{"formula": "AuCuRb2I2Br4", "sg": "Fmmm", "xc": "TPSS", "remark": "doubtful: it includes the strain energy of another functional's geometry", "alloy formation enthalpy from the I4/mmm parent compounds Rb2CuAuI6 and Rb2CuAuBr6 [meV atom⁻¹]": -4.973}